Simulation summary

| compound | space group | theory | remark | result | lab value |
|---|---|---|---|---|---|
| NaIO<sub>2</sub>F<sub>2</sub> | Cmcm | r²SCAN | - | maximum phonon frequency 884 cm^-1; highest zone-centre LO frequency 884 cm^-1; phonon band centre 287 cm^-1; θ<sub>D</sub> (from mean phonon frequency) 551 K; width of the largest phonon bandgap 263 cm^-1; zero-point vibrational energy 53.4 meV atom⁻¹ | - |
| K<sub>3</sub>Si(NO<sub>3</sub>)F<sub>6</sub> | P6<sub>3</sub>/mmc | r²SCAN | - | maximum phonon frequency 1430 cm^-1; highest zone-centre LO frequency 1430 cm^-1; phonon band centre 380 cm^-1; θ<sub>D</sub> (from mean phonon frequency) 729 K; width of the largest phonon bandgap 308 cm^-1; zero-point vibrational energy 70.6 meV atom⁻¹ | - |
| KCrV<sub>2</sub>O<sub>7</sub> | P2/c | r2SCAN+U | - | maximum phonon frequency 1046 cm^-1; phonon band centre 399 cm^-1; θ<sub>D</sub> (from mean phonon frequency) 765 K; width of the largest phonon bandgap 123 cm^-1; zero-point vibrational energy 74.2 meV atom⁻¹; specific heat capacity at constant volume c<sub>V</sub> (T = 298 K) 0.655 J/g·K | - |
| Rb<sub>2</sub>Ge<sub>2</sub>S<sub>5</sub> | C2/c | r2SCAN+rVV10 | - | maximum phonon frequency 481 cm^-1; highest zone-centre LO frequency 481 cm^-1; phonon band centre 190 cm^-1; θ<sub>D</sub> (from mean phonon frequency) 364 K; width of the largest phonon bandgap 130 cm^-1; zero-point vibrational energy 35.3 meV atom⁻¹ | - |
| yttrium monoxide (YO) | R-3m | r²SCAN | may be too low, without LO-TO splitting | maximum phonon frequency 598 cm^-1 | - |
| SnCN<sub>2</sub> | P6<sub>3</sub>/mmc | r²SCAN | has imaginary modes; may be too low, without LO-TO splitting | maximum phonon frequency 2156 cm^-1 | - |
| wurtzite CdSe | P63mc | r2SCAN+rVV10 | - | maximum phonon frequency 207 cm^-1; highest zone-centre LO frequency 207 cm^-1; phonon band centre 124 cm^-1; θ<sub>D</sub> (from mean phonon frequency) 237 K; width of the largest phonon bandgap 32 cm^-1; zero-point vibrational energy 23.0 meV atom⁻¹ | zone-centre LO phonon 213 cm⁻¹ (wurtzite, A1, Raman), Debye temperature 181 K |
| Ba6PtS5 | C2/m | r2SCAN+rVV10 | - | maximum phonon frequency 249 cm^-1; highest zone-centre LO frequency 249 cm^-1; phonon band centre 123 cm^-1; θ<sub>D</sub> (from mean phonon frequency) 235 K; width of the largest phonon bandgap 25 cm^-1; zero-point vibrational energy 22.8 meV atom⁻¹ | - |
| ZnGeSe<sub>2</sub> | P3m1 | r2SCAN+rVV10 | - | maximum phonon frequency 249 cm^-1; highest zone-centre LO frequency 245 cm^-1; phonon band centre 135 cm^-1; θ<sub>D</sub> (from mean phonon frequency) 260 K; width of the largest phonon bandgap 0 cm^-1; zero-point vibrational energy 25.2 meV atom⁻¹ | - |
| NaGaGe<sub>2</sub>O<sub>6</sub> pyroxene | - | r²SCAN | - | maximum phonon frequency 951 cm^-1; highest zone-centre LO frequency 951 cm^-1; phonon band centre 390 cm^-1; θ<sub>D</sub> (from mean phonon frequency) 748 K; width of the largest phonon bandgap 133 cm^-1; zero-point vibrational energy 72.5 meV atom⁻¹ | - |
| MgW<sub>4</sub>O<sub>12</sub> | P1 | r2SCAN+U | - | maximum phonon frequency 972 cm^-1; highest zone-centre LO frequency 972 cm^-1; phonon band centre 383 cm^-1; θ<sub>D</sub> (from mean phonon frequency) 735 K; width of the largest phonon bandgap 61 cm^-1; zero-point vibrational energy 71.2 meV atom⁻¹ | - |
| CuDy2B8O16 | P21/c | r²SCAN | - | maximum phonon frequency 1545 cm^-1; phonon band centre 607 cm^-1; θ<sub>D</sub> (from mean phonon frequency) 1165 K; width of the largest phonon bandgap 80 cm^-1; zero-point vibrational energy 113.0 meV atom⁻¹; specific heat capacity at constant volume c<sub>V</sub> (T = 298 K) 0.520 J/g·K | - |
| calcium metaniobate (CaNb<sub>2</sub>O<sub>6</sub>) | C2/m | r²SCAN | - | maximum phonon frequency 898 cm^-1; highest zone-centre LO frequency 898 cm^-1; phonon band centre 371 cm^-1; θ<sub>D</sub> (from mean phonon frequency) 712 K; width of the largest phonon bandgap 0 cm^-1; zero-point vibrational energy 69.0 meV atom⁻¹ | - |
| Ag2Ga2TeSe3 | C2 | r2SCAN+rVV10 | - | maximum phonon frequency 261 cm^-1; highest zone-centre LO frequency 261 cm^-1; phonon band centre 133 cm^-1; θ<sub>D</sub> (from mean phonon frequency) 256 K; width of the largest phonon bandgap 29 cm^-1; zero-point vibrational energy 24.8 meV atom⁻¹ | - |
| Sc<sub>2</sub>RuSi<sub>2</sub> | C2/m | r²SCAN | - | maximum phonon frequency 439 cm^-1; phonon band centre 240 cm^-1; θ<sub>D</sub> (from mean phonon frequency) 460 K; width of the largest phonon bandgap 19 cm^-1; zero-point vibrational energy 44.6 meV atom⁻¹; specific heat capacity at constant volume c<sub>V</sub> (T = 298 K) 0.446 J/g·K | - |
| monopotassium phosphoramidate (KPO<sub>3</sub>NH<sub>3</sub>) | P2<sub>1</sub>/c | r²SCAN | - | maximum phonon frequency 3104 cm^-1; highest zone-centre LO frequency 3104 cm^-1; phonon band centre 896 cm^-1; θ<sub>D</sub> (from mean phonon frequency) 1719 K; width of the largest phonon bandgap 1301 cm^-1; zero-point vibrational energy 166.7 meV atom⁻¹ | - |
| KBaFeO3 | Cmce | r2SCAN+U | - | maximum phonon frequency 782 cm^-1; phonon band centre 254 cm^-1; θ<sub>D</sub> (from mean phonon frequency) 488 K; width of the largest phonon bandgap 180 cm^-1; zero-point vibrational energy 47.3 meV atom⁻¹; specific heat capacity at constant volume c<sub>V</sub> (T = 298 K) 0.456 J/g·K | - |
| Pr2Be2GeO7 | P-421m | r²SCAN | - | maximum phonon frequency 1010 cm^-1; highest zone-centre LO frequency 1005 cm^-1; phonon band centre 429 cm^-1; θ<sub>D</sub> (from mean phonon frequency) 824 K; width of the largest phonon bandgap 67 cm^-1; zero-point vibrational energy 79.8 meV atom⁻¹ | - |
| scandium thiophosphate (ScPS<sub>4</sub>) | P-1 | r2SCAN+rVV10 | - | maximum phonon frequency 628 cm^-1; highest zone-centre LO frequency 628 cm^-1; phonon band centre 271 cm^-1; θ<sub>D</sub> (from mean phonon frequency) 520 K; width of the largest phonon bandgap 91 cm^-1; zero-point vibrational energy 50.5 meV atom⁻¹ | - |
| SrMo<sub>2</sub>O<sub>2</sub>(P<sub>2</sub>O<sub>7</sub>)<sub>2</sub> | P2<sub>1</sub>/c | r2SCAN+U | - | maximum phonon frequency 1264 cm^-1; highest zone-centre LO frequency 1262 cm^-1; phonon band centre 496 cm^-1; θ<sub>D</sub> (from mean phonon frequency) 952 K; width of the largest phonon bandgap 122 cm^-1; zero-point vibrational energy 92.3 meV atom⁻¹ | - |
| LaVGe<sub>3</sub> | P6<sub>3</sub>/mmc | r²SCAN | may be too low, without LO-TO splitting | maximum phonon frequency 295 cm^-1 | - |
| palladium phosphide sulfide (PdPS) | Pbcn | r2SCAN+rVV10 | - | maximum phonon frequency 502 cm^-1; highest zone-centre LO frequency 491 cm^-1; phonon band centre 270 cm^-1; θ<sub>D</sub> (from mean phonon frequency) 517 K; width of the largest phonon bandgap 28 cm^-1; zero-point vibrational energy 50.2 meV atom⁻¹ | - |
| La<sub>3</sub>MnGaSe<sub>7</sub> | P6<sub>3</sub> | r2SCAN+rVV10 | - | maximum phonon frequency 275 cm^-1; highest zone-centre LO frequency 275 cm^-1; phonon band centre 132 cm^-1; θ<sub>D</sub> (from mean phonon frequency) 253 K; width of the largest phonon bandgap 32 cm^-1; zero-point vibrational energy 24.5 meV atom⁻¹ | - |
| CuHg2AlTe4 | Pmn21 | r2SCAN+rVV10 | - | maximum phonon frequency 316 cm^-1; highest zone-centre LO frequency 316 cm^-1; phonon band centre 121 cm^-1; θ<sub>D</sub> (from mean phonon frequency) 232 K; width of the largest phonon bandgap 115 cm^-1; zero-point vibrational energy 22.5 meV atom⁻¹ | - |
| monoclinic bismuth chromite | - | r2SCAN+U | - | maximum phonon frequency 693 cm^-1; phonon band centre 328 cm^-1; θ<sub>D</sub> (from mean phonon frequency) 629 K; width of the largest phonon bandgap 28 cm^-1; zero-point vibrational energy 61.0 meV atom⁻¹; specific heat capacity at constant volume c<sub>V</sub> (T = 298 K) 0.319 J/g·K | - |
| Ga2TeSe2 | I41md | r2SCAN+rVV10 | - | maximum phonon frequency 295 cm^-1; highest zone-centre LO frequency 295 cm^-1; phonon band centre 151 cm^-1; θ<sub>D</sub> (from mean phonon frequency) 289 K; width of the largest phonon bandgap 9 cm^-1; zero-point vibrational energy 28.0 meV atom⁻¹ | - |
| tin(II) hydrogen phosphate (SnHPO<sub>4</sub>) | P2<sub>1</sub>/c | r2SCAN+rVV10 | - | maximum phonon frequency 2967 cm^-1; highest zone-centre LO frequency 2967 cm^-1; phonon band centre 610 cm^-1; θ<sub>D</sub> (from mean phonon frequency) 1170 K; width of the largest phonon bandgap 1462 cm^-1; zero-point vibrational energy 113.4 meV atom⁻¹ | - |
| K<sub>2</sub>MgH<sub>4</sub> | I4/mmm | r²SCAN | - | maximum phonon frequency 1358 cm^-1; highest zone-centre LO frequency 1249 cm^-1; phonon band centre 534 cm^-1; θ<sub>D</sub> (from mean phonon frequency) 1025 K; width of the largest phonon bandgap 181 cm^-1; zero-point vibrational energy 99.4 meV atom⁻¹ | - |
| CaTaSbO<sub>6</sub> | P-31c | r²SCAN | - | maximum phonon frequency 746 cm^-1; phonon band centre 374 cm^-1; θ<sub>D</sub> (from mean phonon frequency) 717 K; width of the largest phonon bandgap 69 cm^-1; zero-point vibrational energy 69.5 meV atom⁻¹; specific heat capacity at constant volume c<sub>V</sub> (T = 298 K) 0.381 J/g·K | - |
| mercurous tungstate (Hg<sub>2</sub>WO<sub>4</sub>) | C2/c | r2SCAN+rVV10 | - | maximum phonon frequency 921 cm^-1; highest zone-centre LO frequency 919 cm^-1; phonon band centre 306 cm^-1; θ<sub>D</sub> (from mean phonon frequency) 587 K; width of the largest phonon bandgap 74 cm^-1; zero-point vibrational energy 56.9 meV atom⁻¹ | - |
| gallium(III) telluride (Ga<sub>2</sub>Te<sub>3</sub>) | Imm2 | r2SCAN+rVV10 | - | maximum phonon frequency 243 cm^-1; highest zone-centre LO frequency 241 cm^-1; phonon band centre 126 cm^-1; θ<sub>D</sub> (from mean phonon frequency) 242 K; width of the largest phonon bandgap 25 cm^-1; zero-point vibrational energy 23.4 meV atom⁻¹ | Ga2Te3 (zinc-blende, F-43m): Debye temperature 245 K (polycrystal, from elastic constants, sound velocities) |
| NiBSe<sub>3</sub> | C2/m | r2SCAN+rVV10 | may be too low, without LO-TO splitting | maximum phonon frequency 887 cm^-1 | - |